According to r2SCAN+rVV10, a surface N atom (bonded to 3 Ga, and to Si of the adsorbate; 0.1 Å above the adsorbate-free surface's top heavy atom) beside reacted SiH2I2 (split into H2ISi (on Ga and N) and I (on Ga)) on GaN(10-10) (clean surface) (surface coverage 1.01 nm⁻²) (remark: other products may be lower) has a shortest bond length N-Ga of 2.00 Å, a longest bond length N-Ga of 2.02 Å and a bond length N-Si (to the adsorbate) of 1.74 Å.